{"formula": "NbZrGe2O8", "sg": "I-4m2", "xc": "MACE-MPA-0 (machine-learned potential)", "remark": "without LO-TO splitting", "ω_max(Γ) [cm⁻¹]": 820}
{"formula": "Cu2MnSnTe4", "sg": "I-42m", "xc": "optB86b-vdW", "density of states N(E) averaged over approximately EF ± 0.2 eV [states/eV per atom]": 0.287, "spin polarization around the Fermi energy [%]": 0.24, "maximum spin magnetic moment on a single atom [Bohr magnetons]": 3.892}
{"formula": "InAlN2", "sg": "P3m1", "case": "+1.5% uniaxial strain along [0001]", "xc": "PBEsol", "hole effective mass (harmonic mean over directions) [m0]": 0.358, "E_strain [meV/atom]": 2.319, "uniaxial stress (tension positive) [GPa]": 3.910}
{"formula": "ZrV2N3", "sg": "I4/mmm", "xc": "PET-OMAD-S (machine-learned potential)", "E_form [eV atom⁻¹]": -1.35}
{"formula": "TiMoN2", "sg": "P-6", "case": "uniaxially strained by -1% along [1-100]", "xc": "PET-OMat-S (machine-learned potential)", "cell volume per atom [Å3/atom]": 10.5}
{"formula": "TiMoS4", "case": "2D sheet", "xc": "PBEsol", "density of states N(E) averaged over approximately EF ± 0.2 eV [states/eV per atom]": 0.547}
{"formula": "SrMgTe2", "sg": "P4/mmm", "xc": "AM05", "cell volume per atom [Å3/atom]": 32.0}
{"formula": "Cu2SnP2Cl2", "sg": "Fmm2", "xc": "PBE", "cell volume per atom [Å3/atom]": 22.8}
{"formula": "TaVMoO8", "sg": "Cm", "xc": "PBEsol", "cell volume per atom [Å3/atom]": 13.2}
{"formula": "CuGaOS", "sg": "P3m1", "xc": "PBE", "density of states N(E) averaged over approximately EF ± 0.2 eV [states/eV per atom]": 0.293, "mean Fermi speed [10⁵ m/s]": 3.787}
{"formula": "ordered W0.8Mo0.2", "sg": "R-3m", "case": "(0001)-plane biaxial strain: +2%", "xc": "PBE", "theoretical electronic band gap [eV]": 0.00}
{"formula": "ordered Ge0.25Si0.75", "sg": "P-4m2", "xc": "GFN1-xTB (tight binding)", "cell volume per atom [Å3/atom]": 22.6}
{"formula": "CoNiGeSi", "sg": "Pmm2", "case": "-2% biaxial strain in the (100) plane", "xc": "PBEsol", "mean Fermi speed [10⁵ m/s]": 3.065, "E_strain [meV/atom]": 5.369, "average of the two in-plane principal stresses (tension taken as positive) [GPa]": -3.397}
{"formula": "ordered Ge0.5Si0.5C", "sg": "P3m1", "xc": "PBEsol", "theoretical electronic band gap [eV]": 1.58}
{"formula": "SnGeCS", "sg": "R3m", "xc": "PBE+D3(BJ)", "cell volume per atom [Å3/atom]": 19.8}
{"formula": "Ti2CO2", "sg": "I-4m2", "case": "(110)-plane biaxial strain: -1.2%", "xc": "PBE+D3(BJ)", "cell volume per atom [Å3/atom]": 12.4}